Computed values

A Bi-for-Pb substitution in lead sulfide (P6$_3$/mmc) (site fraction 1/18) was studied in PBEsol, where its substitution energy equals 0.8 eV.
Within BEEF-vdW, a Br-for-Te substitution (site 3 of 6) in ordered Cd$_{0.25}$Zn$_{0.75}$S$_{0.25}$Te$_{0.75}$ (Pm) (site fraction 1/12) (remark: doubtful: it includes the strain energy of another functional's geometry) is found to have a substitution energy of 0.3 eV.
Cd substituting for Al in La4AlSn3 (Pmm2) (1 in 4) was studied in LDA (remark: doubtful: it includes the strain energy of another functional's geometry), where its substitution energy equals 0.3 eV.
Within rev-vdW-DF2, a Re-for-Ti substitution in CaTi$_2$O$_4$ (Cmcm) (site fraction 1/12) (remark: doubtful: it includes the strain energy of another functional's geometry) is found to have a substitution energy of 5.3 eV.
Within r2SCAN, Pd substituting for Pt (site 1 of 2) in Pt4Cu3 (R3) (1 in 16) is found to have a substitution energy of 0.1 eV.
Within PBEsol, Sc substituting for Ta (site 1 of 2) in SrTa4O11 (P6322) (1 in 8) is found to have a substitution energy of 4.2 eV.
Within vdW-DF2, an In-for-Mg substitution in Ca$_2$MgPt$_4$Al$_3$ (P$\bar{4}$m2) (site fraction 1/4) (remark: doubtful: it includes the strain energy of another functional's geometry) is found to have a substitution energy of 1.0 eV.
Lu substituting for Y in LaY2Pd9 (P4/mmm) (1 in 4) was studied in r2SCAN+SOC (remark: doubtful: it includes the strain energy of another functional's geometry), where its substitution energy equals -0.1 eV.
A Cu-for-Al substitution in aluminum diboride (P6/mmm) (site fraction 1/18) was studied in MS0 (remark: doubtful: it includes the strain energy of another functional's geometry), where its substitution energy equals 0.7 eV.
Within r2SCAN+rVV10, a Se-for-O substitution in Rb$_2$IrO$_2$F$_4$ (C2/m) (site fraction 1/8) (remark: doubtful: it includes the strain energy of another functional's geometry) is found to have a substitution energy of 2.6 eV.
Within HSE06, an In-for-Ga substitution in Ti$_4$NiGaN$_2$ (P$\bar{6}$m2) (site fraction 1/4) is found to have a substitution energy of 0.8 eV.
Within HSE06, Ga substituting for Ge (next to 3 Si and 1 Sn) in SnGe2Si5 (Pm) (1 in 8) (remark: doubtful: it includes the strain energy of another functional's geometry) is found to have a substitution energy of 0.6 eV.
Within PBEsol, a Rb-for-Ba substitution in BaAg$_3$In$_4$ (P4/mmm) (site fraction 1/4) is found to have a substitution energy of 1.6 eV.
Within r2SCAN, a Pb-for-In substitution in ordered In$_{0.25}$Ga$_{0.5}$Al$_{0.25}$P (Pm) (site fraction 1/4) is found to have a substitution energy of 2.0 eV.
A Zn-for-Ni substitution in BaNi$_2$Al$_9$ (P6/mmm) (site fraction 1/4) was studied in rev-vdW-DF2 (remark: doubtful: it includes the strain energy of another functional's geometry), where its substitution energy equals 2.8 eV.
Within r2SCAN, an Au-for-Pt substitution in Mg$_2$PtPd (Cmmm) (site fraction 1/8) is found to have a substitution energy of 0.8 eV.